First-principles data

| Formula | System | Functional | Remark | (+1/0) charge transition level above the VBM of In₀.₅Ga₀.₅As [eV] | (0/-1) charge transition level above the VBM of In₀.₅Ga₀.₅As [eV] |
|---|---|---|---|---|---|
| a Ga dangling bond (backed by two As and one O) near the interface of Al2O3 on cation-terminated In0.5Ga0.5As(001) | 0.4 Å into the In0.5Ga0.5As from interface 1, the upper cation-terminated (001) face of In0.5Ga0.5As against Al2O3 | r2SCAN meta-GGA | one site in one model; one charge is only metastable; the same calculation in HSE06 failed its lab check on Si and SiC | 0.56 | 0.73 |